First-principles data

Q: What does PET-OMAD-S (machine-learned potential) give for 4H-SiC (P63mc) (initialized in form 2 of P63mc)?
A: The energy relative to the P3m1 structure is 0.82 meV/atom.